crystal & space group & case & theory & remark & result \\
\hline
AlN (aluminum nitride) & No. 136 & point defect Si_Al & DFT-HSE06 & further charges may be stable & (1-/1+) defect level above the top of the valence band 5.10 eV; (1-/1+) defect level below the bottom of the conduction band 0.11 eV \\
V3TeBr4Cl3 & No. 1 & - & r2SCAN+U+rVV10 & - & shortest V–Cl distance 2.37 Å; shortest V–Br distance 2.50 Å; shortest V–Te distance 2.65 Å \\